Simulation summary

A surface Ir atom (bonded to 9 Ir, and to W of the adsorbate; 0.3 Å above the adsorbate-free surface's top heavy atom) beside intact adsorbed WCl6 on adsorbate-free Ir(111) (coverage 0.98 per nm²) was studied in r2SCAN on r2SCAN+rVV10 geometries (remark: at best metastable, as a reacted form is lower), where its atoms-in-molecules (AIM) charge on Ir in the ground state equals -0.28 e and its Bader charge of Ir with the core hole (hole charge included) equals -0.41 e.